ordered Si$_{0.5}$Sn$_{0.5}$ [I2$_1$3], (001) surface, 14.3 Å layer with hydrogen surface passivation by HSE06 (remark: doubtful: it includes the strain energy of another functional's geometry) → surface energy relative to the bulk and H2 molecules -0.035 J/m²